Simulation summary

| Compound | Space group | Functional | Volume [Å³ per atom] |
|---|---|---|---|
| SnSi2O6 | P-1 | r2SCAN+rVV10 | 12.6 |
| TaIr3PtAu | C2/m | r²SCAN | 15.3 |
| Cs3VMo2(SO4)6 | C2/m | r2SCAN+U | 15.9 |
| Ba2LuH3O2 | Cccm | r²SCAN | 16.6 |
| Y2NiB10 | Pbam | r²SCAN | 9.8 |
| ZnGe4(AsO4)6 | R-3 | r2SCAN+rVV10 | 12.1 |
| Li8Sr3Ca3Si4N12 | P1 | r²SCAN | 12.3 |
| TiMo2Au | P4/nmm | r²SCAN | 16.1 |